RuRh₃ in #194
functional: rev-vdW-DF2
remark: doubtful: it includes the strain energy of another functional's geometry
E_f: 0.04 eV/atom

HgAl₂Ga₂Sb₄Te in #6
functional: SevenNet-l3i5 (machine-learned potential)
E_f: -0.16 eV/atom

Zn₃Ta₂NbF₁₈ in #71
functional: GGA-PBEsol
E_f: -2.67 eV/atom

TiCr₃CuTe₈ in #160
functional: r²SCAN
E_f: -0.47 eV/atom

ordered ZrSe₀.₅Te₁.₅ in #164, isolated sheet, 1 layer
functional: DFT-LDA
remark: doubtful: it includes the strain energy of another functional's geometry
E_f: -0.90 eV/atom

CaSb in P63/mmc
functional: HSE
E_f: -1.02 eV/atom

TaNb₂Si₂ in #127
functional: rev-vdW-DF2
remark: doubtful: it includes the strain energy of another functional's geometry
E_f: -0.62 eV/atom

Ag₂GeS₂Se in #36
functional: DFT-LDA
remark: doubtful: it includes the strain energy of another functional's geometry
E_f: -0.22 eV/atom

Cs₂Pb₂STe₂ in #12
functional: HSE
E_f: -0.79 eV/atom

Ru2Co5 in R-3m
functional: AM05
remark: doubtful: it includes the strain energy of another functional's geometry
E_f: 0.16 eV/atom

La₂AlSi in #38
functional: PBEsol+SOC
E_f: -0.59 eV/atom

HfCrRuAl in #216
functional: r²SCAN
E_f: -0.57 eV/atom

Rb₂ThAg₂Se₄ in #12
functional: r²SCAN+D3(BJ)
remark: doubtful: it includes the strain energy of another functional's geometry
E_f: -1.32 eV/atom

Zr₂MoAu in #123
functional: PET-OMAD-S (machine-learned potential)
E_f: -0.37 eV/atom

Sn₂TiS₄TeSe in #8
functional: DFT-LDA
remark: doubtful: it includes the strain energy of another functional's geometry
E_f: -0.63 eV/atom

Ag₃Br₂Cl₃ in #8
functional: r²SCAN
E_f: -0.54 eV/atom